Computed values

Task: estimate the RPBE at r2SCAN's lattice result for a pair made of hydrogen at an interstitial site and oxygen at an interstitial site (H_i–O_i) in Si-I (charge -1, Cs symmetry, local vibrational mode: the highest of 5, mainly a stretch of Si-H).
Answer: harmonic wavenumber (64-site cell, one k-point) 1313 cm-1

Task: estimate the RPBE at r2SCAN's lattice result for a pair made of a missing zirconium atom and hydrogen at an interstitial site (v_Zr–H_i) in ordered Hf0.5Zr0.5O2 (Pc) (polar orthorhombic phase, Hf and Zr in alternate (001) planes, charge -1, C1 symmetry, local vibrational mode: the 3rd highest of 3, mainly a stretch of O-O) (remark: its lab check passed, but had no case like this).
Answer: harmonic wavenumber 821 cm-1